Within r2SCAN+rVV10, ZnBeTe2 in Cm is found to have a root-mean-square displacement of Zn along one axis at 0 K of 0.048 angstrom, a root-mean-square displacement of Be along one axis at 0 K of 0.072 angstrom and a root-mean-square displacement of Te along one axis at 0 K of 0.038 angstrom. C15 CaPd2 in Fd-3m was studied in r2SCAN, where its root-mean-square displacement of Ca along one axis at 0 K equals 0.055 angstrom and its root-mean-square displacement of Pd along one axis at 0 K equals 0.039 angstrom.